Computed values

crystal	space group	functional	remark	formation energy referenced to the Cmmm phases of Sr₃SnTi₂O₉ and Sr₃SnHf₂O₉ [meV/atom]
Sr₃SnHfTiO₉	Amm2, No. 38	r2SCAN meta-GGA	doubtful: it includes the strain energy of another functional's geometry	3.308